First-principles data

## Mo(CO)₂(NO)* dissociation into Mo(CO)₂* and NO* on Mo(110)
harmonic transition-state theory on r²SCAN+rVV10//rev-vdW-DF2 results
remark: the same calculation in rev-vdW-DF2 missed its lab check on barriers; the barrier may be far too high, as the path may not begin at the reactant's lowest pose; no saddle, as the path falls straight to the products
log10 of the rate constant of the forward reaction in s⁻¹ at 200 °C: 5.7
log10 of the rate constant of the forward reaction in s⁻¹ at 300 °C: 6.9
log10 of the rate constant of the forward reaction in s⁻¹ at 400 °C: 7.7
log10 of the reverse rate constant in s⁻¹ at 300 °C, per site at unit coverages: 7.2

## reaction Ni(dmap)2* → Ni(dmap)* + dmap* on Al/Ni-terminated NiAl(110) precovered with 7.3 CH3 per nm², 1.64 nm² cell, dmap: 1-dimethylamino-2-propoxide
harmonic transition-state theory on optB88-vdW//rev-vdW-DF2 results
remark: the same calculation in rev-vdW-DF2 missed its lab check on clean surfaces' barriers; only an estimate, as no saddle converged; may be too fast, as any rise to the separated fragments isn't counted; DFT didn't follow the whole path
log10 of the rate constant of the forward reaction in s⁻¹ at 200 °C: -9.0
log10 of the rate constant of the forward reaction in s⁻¹ at 300 °C: -5.2
log10 of the rate constant of the forward reaction in s⁻¹ at 400 °C: -2.6
common logarithm of the reaction probability per surface collision from the gas phase at 300 °C, layer blocking not included: -14.3

## reaction Rh(CH2CHCHCH2)(Cp)* → Rh(cyclo[CCHCHCHCH])(CH2CHCHCH2)* + H* on Rh(111) precovered with 7.6 CO per nm², in-plane cell area 1.57 nm²
harmonic transition-state theory on r²SCAN+rVV10//rev-vdW-DF2 results
remark: the same calculation in rev-vdW-DF2 missed its lab check on clean surfaces' barriers; an adsorbate's ring lies on the surface, and has nearly left its metal; the barrier may be too low, as DFT didn't follow the whole path; the slab's lower magnetic state isn't used; may be too fast, as any rise to the separated fragments isn't counted
log10 of the rate constant of the forward reaction in s⁻¹ at 200 °C: 4.9
log10 of the rate constant of the forward reaction in s⁻¹ at 300 °C: 6.4
log10 of the rate constant of the forward reaction in s⁻¹ at 400 °C: 7.4

## reaction Al(N(CH3)2)3* → Al(N(CH3)2)2* + N(CH3)2* on Al-terminated D023-ZrAl3(110)
harmonic transition-state theory on r²SCAN+rVV10//rev-vdW-DF2 results
remark: the same calculation in rev-vdW-DF2 missed its lab check on barriers
log10 of the rate constant of the forward reaction in s⁻¹ at 200 °C: 5.8
log10 of the rate constant of the forward reaction in s⁻¹ at 300 °C: 6.9
log10 of the rate constant of the forward reaction in s⁻¹ at 400 °C: 7.7
log10 of the reverse rate constant in s⁻¹ at 300 °C, per site at unit coverages: 0.2
log10 of the reaction probability per gas-surface collision at 300 °C: 0.0

## reaction Pt(MeCp)(CH3)3* → Pt(MeCp)(CH3)2* + CH3* on Pt(111)
harmonic transition-state theory on r²SCAN+rVV10//rev-vdW-DF2 results
remark: the same calculation in rev-vdW-DF2 missed its lab check on barriers; only an estimate, as no saddle converged
log10 of the rate constant of the forward reaction in s⁻¹ at 200 °C: 4.9
log10 of the rate constant of the forward reaction in s⁻¹ at 300 °C: 6.1
log10 of the rate constant of the forward reaction in s⁻¹ at 400 °C: 7.0
log10 of the reaction probability per gas-surface collision at 300 °C: 0.0

## elementary step Al(C₂H₅)₃* → Al(C₂H₅)₂* + C₂H₅* over the Al termination of Al₃Ta(110) in the presence of preadsorbed tantalum (17.9 atoms/nm²), in-plane cell area 1.4 nm²
harmonic transition-state theory on RPBE//rev-vdW-DF2 results
remark: an adsorbed state may be short-lived; it may split as it lands; no saddle, as the path falls straight to the products; may be too fast, as any rise to the separated fragments isn't counted
log10 of the rate constant of the forward reaction in s⁻¹ at 200 °C: 13.0
log10 of the rate constant of the forward reaction in s⁻¹ at 300 °C: 13.1
log10 of the rate constant of the forward reaction in s⁻¹ at 400 °C: 13.1

## reaction Ru(CH2CHCHCH2)(PhEt)* → Ru(CH2CHCHCH)(PhEt)* + H* on Ru(10-11), PhEt: ethylbenzene
harmonic transition-state theory on optB88-vdW//rev-vdW-DF2 results
remark: the same calculation in rev-vdW-DF2 missed its lab check on barriers; an adsorbate's ring lies on the surface, and has nearly left its metal
log10 of the rate constant of the forward reaction in s⁻¹ at 200 °C: 9.9
log10 of the rate constant of the forward reaction in s⁻¹ at 300 °C: 10.5
log10 of the rate constant of the forward reaction in s⁻¹ at 400 °C: 10.9

## elementary step SiH₃CH₃* ⟶ CH₃* + SiH₃* on CoSi₂(111) (Si termination) precovered with 3.6 CO/nm², in-plane cell area 1.12 nm²
harmonic transition-state theory on rev-vdW-DF2 results
remark: this method missed its lab check on clean surfaces' barriers
log10 of the rate constant of the forward reaction in s⁻¹ at 200 °C: -6.3
log10 of the rate constant of the forward reaction in s⁻¹ at 300 °C: -3.2
log10 of the rate constant of the forward reaction in s⁻¹ at 400 °C: -1.1
log10 of the reverse rate constant in s⁻¹ at 300 °C, per site at unit coverages: -5.9
common logarithm of the reaction probability per surface collision from the gas phase at 300 °C, layer blocking not included: -15.5

## dissociation of adsorbed CH₃C(CH₂)CH₃ into CH₃C(CH₂)CH₂* and H* on Al-terminated Ni₂Al₃(101̄1)
harmonic transition-state theory on rev-vdW-DF2 results
remark: this method missed its lab check on barriers
log10 of the rate constant of the forward reaction in s⁻¹ at 200 °C: 1.7
log10 of the rate constant of the forward reaction in s⁻¹ at 300 °C: 3.7
log10 of the rate constant of the forward reaction in s⁻¹ at 400 °C: 5.1
log10 of the reverse rate constant in s⁻¹ at 300 °C, per site at unit coverages: 1.8
log10 of the reaction probability per gas-surface collision at 300 °C: -1.1

## loss of one H atom from adsorbed H₂O₂ to the Ir(111) surface, leaving OOH* and H*, at a CH₂CHCH₂ precoverage of 2.9 per nm², in-plane cell area 1.03 nm²
harmonic transition-state theory on RPBE//rev-vdW-DF2 results
log10 of the rate constant of the forward reaction in s⁻¹ at 200 °C: 3.1
log10 of the rate constant of the forward reaction in s⁻¹ at 300 °C: 4.7
log10 of the rate constant of the forward reaction in s⁻¹ at 400 °C: 5.7

## reaction Ti(NH2)Cp2* + H* → Ti(NH2)(Cp)* + CpH* on N/Ti-terminated TiN(100)
harmonic transition-state theory on r²SCAN+rVV10//rev-vdW-DF2 results
remark: the same calculation in rev-vdW-DF2 missed its lab check on barriers; the saddle is only one stage's, and another may be higher; the barrier may be far too high, as the path may not begin at the reactant's lowest pose; DFT didn't follow the whole path
log10 of the forward rate constant in s⁻¹ at 200 °C, per site at unit coverages: -0.1
log10 of the forward rate constant in s⁻¹ at 300 °C, per site at unit coverages: 2.1
log10 of the forward rate constant in s⁻¹ at 400 °C, per site at unit coverages: 3.7
log10 of the reverse rate constant in s⁻¹ at 300 °C, per site at unit coverages: 6.5

## CH₂CCHCCH* → CH₂CCHCC* + H* on Al/Cu-terminated η2-CuAl(001) (axes b < c < a)
harmonic transition-state theory on RPBE//rev-vdW-DF2 results
log10 of the rate constant of the forward reaction in s⁻¹ at 200 °C: 3.5
log10 of the rate constant of the forward reaction in s⁻¹ at 300 °C: 5.3
log10 of the rate constant of the forward reaction in s⁻¹ at 400 °C: 6.5
log10 of the reverse rate constant in s⁻¹ at 300 °C, per site at unit coverages: 5.1
log10 of the reaction probability per gas-surface collision at 300 °C: 0.0

## reaction (Cp)* → cyclo[CCHCHCHCH]* + H* on Al/Cu-terminated θ-CuAl2(101)
harmonic transition-state theory on rev-vdW-DF2 results
remark: this method missed its lab check on barriers
log10 of the rate constant of the forward reaction in s⁻¹ at 200 °C: -0.9
log10 of the rate constant of the forward reaction in s⁻¹ at 300 °C: 1.6
log10 of the rate constant of the forward reaction in s⁻¹ at 400 °C: 3.3
log10 of the reverse rate constant in s⁻¹ at 300 °C, per site at unit coverages: 3.7

## elementary step SiH₄* → SiH₃* + H* on tetragonal MoSi₂(112) (Si termination) with PF₃ pre-adsorbed at 4.0 per nm², in-plane cell area 1.24 nm²
harmonic transition-state theory on rev-vdW-DF2 results
remark: this method missed its lab check on clean surfaces' barriers; the surface itself rearranges; the layer rearranges into a lower form than its reference; an adsorbed state may be short-lived; the layer has a lower arrangement that the search missed; counts from the reactant's rearranged layer; the top may be too high, as its layer is in a higher form than the reactant's; the search may have missed a lower arrangement of the layer
log10 of the rate constant of the forward reaction in s⁻¹ at 200 °C: 3.2
log10 of the rate constant of the forward reaction in s⁻¹ at 300 °C: 4.7
log10 of the rate constant of the forward reaction in s⁻¹ at 400 °C: 5.8

## decomposition of surface-bound CH₂CNHCH₂ to surface-bound CH₂CNHCH and hydrogen adatom on Ni(111)
harmonic transition-state theory on rev-vdW-DF2 results
remark: this method missed its lab check on barriers
log10 of the rate constant of the forward reaction in s⁻¹ at 200 °C: 9.3
log10 of the rate constant of the forward reaction in s⁻¹ at 300 °C: 10.0
log10 of the rate constant of the forward reaction in s⁻¹ at 400 °C: 10.6
log10 of the reverse rate constant in s⁻¹ at 300 °C, per site at unit coverages: 8.0

## reaction Si3H8* → SiH3SiHSiH3* + H* on Si-terminated IrSi(011) (axes b < a < c) precovered with 2.5 CH2CHCH2 per nm², in-plane cell area 1.57 nm²
harmonic transition-state theory on rev-vdW-DF2 results
remark: this method missed its lab check on clean surfaces' barriers; it may split as it lands; the layer rearranges into a higher form than its reference, and a lower one may exist
log10 of the rate constant of the forward reaction in s⁻¹ at 200 °C: 3.8
log10 of the rate constant of the forward reaction in s⁻¹ at 300 °C: 5.2
log10 of the rate constant of the forward reaction in s⁻¹ at 400 °C: 6.2